DFT results

DFT (r2SCAN) predicts that LiPaNi4 (No. 216) has an unscreened free-electron (Drude) plasma energy of 1.54 eV, a lowest plasmon energy ħω_pl of 10.50 eV, an absorptance averaged over the solar spectrum in the opaque limit of 41 %, a T_lum (film thickness 10 nm) of 18 % and a ⟨ε2^inter⟩ (800–2500 nm) of 48.

r²SCAN+rVV10 predicts that IrTe6I3 (No. 167) has a bulk elastic modulus of 20 GPa.

r²SCAN+rVV10 gives C4H4ClN3 (No. 14) a number of electrons in occupied 2p states per C atom of 2.5, a band center ε_2p − E_VBM of occupied C states of -5.62 eV, a number of electrons in occupied 1s states per H atom of 0.6, a band center ε_1s − E_VBM of occupied H states of -6.89 eV, a number of electrons in occupied 2p states per N atom of 3.6 and a band center ε_2p − E_VBM of occupied N states of -4.63 eV.

DFT (r2SCAN) gives Li3FeCuH6 (No. 166) a heat of formation of -0.3 eV atom⁻¹.